Calculated properties

compound & symmetry & system & method & remark & work function [eV] & measured \\
\hline
Hf2S & P63/mmc & (11-20) surface, 10.0 Å film & HSE06 hybrid DFT & - & 3.3 & - \\
TaIr2Ga & I4/mmm & (100) surface, 4.0 Å film & DFT-LDA & - & 5.1 & - \\
trigonal AlFe2 & P-3m1 & (0001)-oriented surface, d_slab = 10.2 Å & r2SCAN meta-GGA & - & 3.9 & - \\
Pb3Th & - & (111) thin film, thickness of about 11 Å, with substitution of the outermost Pb by Bi & r2SCAN meta-GGA & - & 4.1 & - \\
AgFeZr4 & - & (110) thin film, thickness of about 9 Å, with substitution of the outermost Zr by Hf & BEEF-vdW & - & 3.5 & - \\
hexagonal ScPo & P63/mmc & (11-20)-oriented surface, d_slab = 4.0 Å & r2SCAN+D3(BJ) & - & 3.7 & - \\
TiSe & P-6m2 & (11-20) surface, 11.8 Å film & optB86b-vdW & - & 4.0 & - \\
Ag5Cu & - & (010) film, about 8 Å thick ({11-20} on the underlying hexagonal axes) & HSE06 hybrid DFT & - & 4.0 & - \\
tetragonal Cu5YLa4 & P4/mmm & (110)-oriented surface, d_slab = 5.0 Å & HSEsol & - & 2.8 & - \\
VRu & - & (110) film, about 8 Å thick, with Cu for the outermost Ru & r2SCAN meta-GGA & - & 4.3 & - \\
tetragonal Pd4ZrCa3 & P4/mmm & (110)-oriented surface, d_slab = 4.8 Å & r2SCAN meta-GGA & - & 3.0 & - \\
tetragonal PtCaBa & P4/nmm & (100)-oriented surface, d_slab = 7.1 Å & r2SCAN+rVV10 & - & 2.6 & - \\
tetragonal PdMnSrAs2 & I-4m2 & (100)-oriented surface, d_slab = 6.2 Å & DFT (PBEsol) & - & 3.9 & - \\
TiV5W6 & Immm & (001) surface, 6.5 Å film & HSE06 hybrid DFT & - & 5.0 & - \\
NiTi3 & - & (001) thin film, thickness of about 8 Å, with substitution of the outermost Ni by Cu & HSE06 hybrid DFT & - & 3.9 & - \\
tetragonal PdTa5 & P4/mmm & (101)-oriented surface, d_slab = 12.4 Å & HSE06 hybrid DFT & - & 3.6 & - \\
monoclinic PtTaSe3Te & Cm & nanosheet, 4-layer stack & MS0 & doubtful & 4.3 & - \\
CuPdSr2As4 & - & (110) thin film, thickness t ≈ 8 Å (ordered-cell indices) & DFT (PBEsol) & - & 3.8 & - \\
Ta10Ge7 & P-31m & (11-20) surface, 7.7 Å film & r2SCAN+rVV10+SOC & - & 4.3 & - \\
A15 Fe & Pm-3n & (001)-oriented surface, d_slab = 9.4 Å & DFT (PBEsol) & - & 4.1 & Fe (Im-3m): work function 4.4 eV ((001) face, approximate value) \\
tetragonal Sn4Au5 & I4/m & (001)-oriented surface, d_slab = 8.1 Å & HSE06 hybrid DFT & - & 4.5 & - \\
hexagonal Pt3Mn & P63/mmc & (0001)-oriented surface, d_slab = 9.0 Å & HSE06 hybrid DFT & doubtful & 5.1 & - \\
YZrCu2Ga2 & P-6m2 & (11-20) surface, 6.4 Å film & vdW-DF2 & - & 4.4 & - \\
monoclinic Ag3Au2Mg2 & C2/m & (100)-oriented surface, d_slab = 8.8 Å & MS0 & - & 3.6 & - \\